r²SCAN+rVV10 predicts that S vacancy filled by CF in a freestanding 2H-WS2 monolayer has a most stable charge state for EF at midgap of -1 e.
DFT (r2SCAN) gives an O atom (bonded to 2 In and 2 Zn; 3.13 Å from the defect) at an O vacancy holding one H (charge +1; as H on metal; the missing O was bonded to 3 In; nearest metals In at 1.7 Å, In at 2.0 Å, In at 3.3 Å, Zn at 3.5 Å and In at 3.6 Å) in non-crystalline In-Zn oxide of metal composition In:Zn = 2:1 (remark: not checked against measurements; a learned potential made the glass; includes a lasting rearrangement of the glass; without the cell's charged background, about 0.2 eV higher per unit of positive charge; with the core hole its sign may differ) an initial-state contribution to the O 1s binding energy shift from the average over O atoms in the defect-free film of 0.20 eV and an O 1s binding energy shift in the initial-state approximation, relative to the same atom without the defect of -0.09 eV.
LAK + defect scattering theory gives the C_i–V_Sc complex in Al2Sc (space group Fd-3m) (in a hole beside the vacant site) (remark: not checked against measurements) a residual resistivity increase per at.% of defects, dilute limit of 38.8 μΩ cm per at.%.
r²SCAN+rVV10 predicts that an antiparallel bilayer of CdI2-type CaCl2 with its upper layer shifted 1/6 of the cell's long diagonal from AbC CbA stacking (sites lettered from the bottom, anions in capitals, AbC AcB is at 1/3) (remark: not checked against measurements) has a relative energy ΔE (reference: AbC AcB stacking) of 45.56 meV per unit cell, an interlayer spacing d (between the facing atomic planes) of 3.427 Å and a potential step ΔV (upper minus lower vacuum) of -9.7 mV.
r²SCAN ΔSCF on r²SCAN+rVV10 geometries gives an O atom (in a molecule with no bond to the surface; bonded to C; accepting 2 H bonds from O) of intact adsorbed 2,2,6,6-tetramethyl-3,5-heptanedione (enol) on α-cristobalite SiO2(101) with 2.4 OSiMe3 and 2.4 OH per nm² (coverage 0.61 per nm²) (remark: its lab check passed, but had no case like this; one of several forms of this termination) an O 1s BE (vs. E_vac of the adsorbate-free surface, one-point calibration to experiment) of 536.98 eV, a XPS chemical shift of O 1s from the substrate component of -0.29 eV, an O 1s CLS in the initial-state approximation, relative to the substrate peak of 0.46 eV and a final-state component of the O 1s CLS (referenced to the substrate line) of -0.75 eV.
r²SCAN+rVV10 gives a bilayer of H-MoSeTe (Te-Mo-Se from the bottom) on H-MoSeTe (Se-Mo-Te from the bottom) midway between AbA BcB and AbA CaC stacking (stacking written from the bottom layer up, anion sites capitalized) (remark: not checked against measurements) an energy relative to AbA BcB stacking of 14.48 meV per unit cell and an interlayer spacing d (between the facing atomic planes) of 3.797 Å.
r²SCAN+rVV10 predicts that tetragonal (P42/nmc) HfO2 with Y on 12.5% of the cation sites and W on 6.25% of the cation sites (stress-free, one quasi-random Hf26Y4W2O64 cell) (remark: not checked against measurements; the tetragonal cell is distorted, and is tetragonal only on average) has a shortest pseudocubic lattice parameter of 5.079 Å, a second-longest pseudocubic lattice parameter of 5.111 Å and a longest cell edge in the pseudocubic setting of 5.192 Å.
HISS gives the W_Si defect in zinc-blende silicon carbide (μ_tot(q = +2) = 0 μB, μ_tot(q = +1) = 1 μB) (remark: such barriers missed their lab check, and real ones can be far lower) an electron capture barrier from Marcus theory (initial charge state +2) of 0.89 eV, a ΔEb for hole capture, q = +1 (classical, from potential energy curves along the configuration coordinate) of 0.53 eV and a Marcus barrier for hole capture in charge state +1 of 0.52 eV.
rev-vdW-DF2 predicts that phosphorus (space group Cmce) (A17 structure with a shortest and b longest, pulled along [010], remaining stresses zero) (remark: past the first instability in r2SCAN+rVV10) has a Cauchy stress at 7.5% tensile strain of 2.26 GPa, a Cauchy stress at 8.8% tensile strain of 2.40 GPa, a Cauchy stress at 10% tensile strain of 2.47 GPa, a Cauchy stress at 11.2% tensile strain of 2.49 GPa, a Cauchy stress at 12.5% tensile strain of 2.47 GPa and a Cauchy stress at 15% tensile strain of 2.43 GPa.
PBE0-D3(BJ)/SMD//B3LYP-D4 predicts that the aqueous Zr(OH)F2-OZr(OH)3 + HF + H3O⁺ reaction (Zr–O cleavage, ZrO2 cluster model) (pathway with the new ligand coordinating to the metal first, 3 additional explicit waters, preformed etchant complex at 1 mol/L) (remark: this method missed its lab check; includes the metal's uptake of water; the metal may hold too few waters; forms with a further bridge, which can be much lower, were left out) has a relative Gibbs energy of the pre-reactive complex (25 °C, separated reactants as zero) of -112.9 kJ/mol, a first transition-state free energy referenced to the reactants at infinite separation (zirconium–fluorine bond formation, 25 °C) of -77.0 kJ/mol, a Gibbs free energy at 25 °C of intermediate Int1 (after the metal binds a new ligand other than water, before bond cleavage) referenced to the infinitely separated reactants of -144.8 kJ/mol, a Gibbs free energy change from the isolated reactants to the second transition state (involving 2 H transfers) at 25 °C of -104.0 kJ/mol, a Gibbs free energy change at 25 °C from the separated reactants to the second intermediate, with the bond intact and a new non-water ligand on the metal center of -151.6 kJ/mol and a free energy at 25 °C of the third activated complex (cleavage of the Zr-O bond) with the separated reactants taken as zero of -93.8 kJ/mol.
r²SCAN+rVV10 gives the reaction H(surface) + 1/2 Cl2(g) → Cl(surface) + 1/2 H2(g) on diamond(100)-(2×1), with one H on each dimer atom, after replacing 11.9 H per nm² by Cl (1.01 nm² supercell) (remark: this method missed its lab check on metals) a cumulative average reaction energy up to this coverage, starting from zero of 0.54 eV.
PBEsol on r²SCAN geometries gives Bi migration by the vacancy mechanism in Ti3SiC2 (space group P63/mmc) (on Si's site, paired with a vacancy of Si) (remark: the same calculation in r2SCAN missed its lab check; diffusion in real samples may be far faster) an activation energy of diffusion with equilibrium vacancies, referenced to bulk Si of 3.19 eV.
DFT (r2SCAN) gives aluminum phosphide (space group F-43m) (stretched along [111], otherwise unconstrained) a transverse strain ε_[1-10] under an applied tensile strain of 15% of -1.8 %, a transverse strain ε_[1-10] under an applied tensile strain of 17.5% of -1.9 % and a transverse strain ε_[1-10] under an applied tensile strain of 20% of -1.8 %.
DD-RSH-CAM predicts that the B_Sb defect in BiSbTe3 (space group P2/m) (alloy with an ordered atomic arrangement) has a d_min(B–Te), q = 0 of 2.18 Å and a distance of the B atom from the lattice site, charge 0 of 1.28 Å.
HSE06 ΔSCF on r²SCAN+rVV10 geometries gives a Pt atom (in C8H13Pt; bonded to 4 C, and to N and Ga of the surface) of reacted Pt(MeCp)Me3 (split into C8H13Pt (on Ga and N) and CH3 (on Ga)) on bare GaN(10-10) (coverage 1.01 per nm²) (remark: its lab check passed, but had no case like this; its calibration, in a metal, may not carry over; other products may be lower; less sure for a transition metal in a compound) a Pt 4f7/2 BE (vs. E_vac of the adsorbate-free surface, one-point calibration to experiment) of 77.85 eV.
hybrid DFT (HSE06) gives the Ti_Hf–N_i complex in monoclinic hafnium oxide (charge +2, spin 1/2, about C1 symmetry, nucleus: O with 1 N at 1.35 Å, 1 Ti at 2.18 Å and 2 Hf at 2.30 to 2.43 Å, 1.35 Å from the atom with the most spin) a Np↑ − Np↓ in the atom's PAW sphere of 0.100 electrons.
r²SCAN on r²SCAN+rVV10 geometries gives a surface F atom (bonded to Si, and to Ta of the adsorbate; level with the adsorbate-free surface's top heavy atom) beside intact adsorbed TaCl5 on β-Si3N4 (0001) surface holding 6.0 F atoms and 6.0 NH species per nm² (surface coverage 0.67 nm⁻²) a net Bader charge of the fluorine atom in the ground state of -0.87 e and a net Bader charge of the core-ionized fluorine atom, core-hole charge included of -0.08 e.
DFT (r2SCAN) gives an O atom (bonded to 4 Zn at 1.95 to 2.03 Å) (the lower in coupling of 2 such) in amorphous Ga-Zn oxide (Ga:Zn = 1:5) (defect-free, quenched sample 7) (remark: such values missed their lab check; a learned potential made the glass) an electric quadrupole coupling constant C_Q of the O-17 nucleus of -1.64 MHz and an EFG asymmetry parameter η of 0.76.
DFT (r2SCAN) gives a Zn atom (bonded to 4 O; 3.77 Å from the defect) at an O vacancy (charge 0; the missing O was bonded to 3 In; nearest metals In at 1.8 Å, In at 2.0 Å, In at 2.5 Å, Zn at 3.4 Å and Ga at 3.5 Å) in amorphous indium gallium zinc oxide with an atomic ratio of In:Ga:Zn = 2:3:1 (remark: not checked against measurements; a learned potential made the glass; with the core hole its sign may differ) an initial-state contribution to the Zn 1s binding energy shift from the average over Zn atoms in the defect-free film of 0.51 eV and a Zn 1s binding energy shift in the initial-state approximation, relative to the same atom without the defect of 0.05 eV.
HSE06 (relaxed in HSE06) predicts that F_O in amorphous In-Ga-Zn-O (In:Ga:Zn = 1:2:1) (O site with d(O–Ga) = 1.84 Å, d(O–Zn) = 1.92 Å, d(O–In) = 2.10 Å in the defect-free cell) (remark: a learned potential made the glass; not checked against measurements; one site in one model; includes a lasting rearrangement of the glass) has a Fermi level, counted upwards from the conduction band minimum, at which the ion takes two electrons and parts into a neutral O vacancy and a distant ion (charge +1) of 0.75 eV.
ωB97M-V/SMD//B3LYP-D4 with 12 explicit outer waters and a learned potential's vibrations gives the aqueous conversion of [Ag(C3H2O4)2]³⁻ (linear, singlet, ligand bound by 2 carboxyl O) to [Ag(C3H2O4)2]³⁻ (seesaw, singlet, ligand bound by 4 carboxyl O) (ligand, in any protonation state: malonate) (remark: not checked against measurements; unsure by about 10 kJ/mol) a ΔG°(25 °C) of 2.0 kJ/mol.
r²SCAN+rVV10 predicts that CoCp2 adsorbed on chlorinated rutile TiO2(110), with 2.6 terminal Cl and 2.6 bridging Cl per nm² (coverage 0.87 × 10¹⁴ cm⁻², molecular state) (remark: a self-trapped state could be lower; the gap nearly closes, so it's sensitive to the cell and method) has a net Bader charge of the adsorbate of 0.90 e, an adsorption-induced change in vacuum level, ΔE_vac of -2.89 eV and an adsorbate spin magnetic moment from Hirshfeld partitioning (absolute value) of 0.00 μ_B.
DFT (r2SCAN) predicts that C-on-Si substitution at the tetragonal-MoSi2(110)/α-quartz-SiO2(0001) coincidence interface, O-terminated on the SiO2 side (Si replaced by a solute atom 1.3 Å from the interface, coverage one solute per 1.59 nm², 9 and 7 surface cells matched, relative rotation 19°, SiO2 strained 4.4% and 4%) (remark: not checked against measurements; an idealized interface, with no sites tried inside the SiO2; the partner has distorted) has a segregation energy relative to a substitutional site in bulk MoSi2 (negative = favorable segregation) of -2.23 eV.
rev-vdW-DF2 predicts that the reaction Al(CH3CH(CH2)CH3)2(CH3O)* → Al(CH3CH(CH2)CH3)(CH3O)* + CH3CH(CH2)CH3* on Al-terminated D023-ZrAl3(110) (remark: this method missed its lab check; no saddle, as the path falls straight to the products; the top lies below the separated reactants or products) has a peak energy of the proposed reaction pathway with respect to the adsorbed reactant of -0.05 eV and a highest energy on the proposed pathway, relative to the vapor-phase reactant of -2.25 eV.
r²SCAN on HSE06 geometries predicts that the Hf_Al–Hf_Al complex in theta-alumina (charge +1, spin 1/2, on the Al site with 6 O at a mean 1.93 Å and the Al site with 6 O at a mean 1.93 Å, about Cs symmetry, nucleus: Al with 4 O at 1.74 to 1.75 Å, 3.31 Å from the atom with the most spin) (remark: the isotropic part lacks core polarization) has an isotropic hyperfine parameter a for ²⁷Al of 10.8 MHz and a ²⁷Al dipolar hyperfine coupling b (A∥ = a_iso + 2b) of 0.87 MHz.
HSE06-D3(BJ)//r²SCAN+rVV10 predicts that the reaction Zr* + 4 F* + 3 CH3COOH(g) → ZrF(CH3COO)3(g) + 3 HF(g) at the added Zr atom (originally bonded to 6 F) on β-ZrF4(100) with one added ZrF4 unit (1.54 nm² cell) (remark: r2SCAN+rVV10 missed its lab check on which materials etch) has an overall reaction energy per atom removed of 1.93 eV.
DFT (r2SCAN) predicts that the Ti_Al defect in aluminum nitride (μ_tot(q = 0) = 1 μB, μ_tot(q = -1) = 2 μB) has a mass-weighted lattice relaxation ΔQ between the 0 and -1 charge states of 1.19 amu^½ Å and a maximum atomic displacement between charge states 0 and -1 of 0.12 Å.
r²SCAN-D4/SMD//B3LYP-D4 predicts that the hydrolytic cleavage of Si-O in Si(OH)2F-OH facilitated by H3PO4, in water (with 3 extra explicit water molecules and 1 M etchant, via an associative route) (remark: this method missed its lab check; in ωB97M-V/SMD it lies below a neighboring minimum, so is no barrier from that side) has a Gibbs free energy change from the isolated reactants to the second transition state (involving 2 H transfers) at 25 °C of 30.8 kJ/mol.
RPBE//rev-vdW-DF2 gives PtCl2(CO)2 adsorbed on Si-terminated PtSi(011) (axes b < a < c) precovered with 5.7 Cl per nm² (1.58 nm² cell) (remark: the same calculation in rev-vdW-DF2 missed its lab check on clean surfaces) an Ead (negative = bound) of 0.17 eV.
r²SCAN with HSE06 band edges gives the Ni_i defect in ζ-niobium pentoxide (remark: a lower state may be missing; a charge may not be stable; such peaks were too low in GaN) an emission peak energy for radiative electron capture in charge state +3 of 1.60 eV.
BEEF-vdW on rescaled rev-vdW-DF2 geometries gives I substituting for one Sc atom at a depth of 4.8 Å in Sc-terminated ScSi(010) (axes c < a < b) (remark: the same calculation in rev-vdW-DF2 missed its lab check on pure metals; run without spin, though it may be magnetic; metastable, as a structure with a displaced host atom lies lower) an I-for-Sc substitutional energy with μ(I) = E(HI, gas) − ½E(H2, gas) and μ(Sc) = E(solid Sc) per atom of 4.17 eV.
rev-vdW-DF2 gives MoCl5 on Mo(321) with 16.2 preadsorbed B atoms per nm² (supercell area of 1.11 nm²) (remark: this method missed its lab check on clean surfaces; it may split as it lands; the search may have missed a lower arrangement of the layer) an Ead (negative = bound) of -4.24 eV.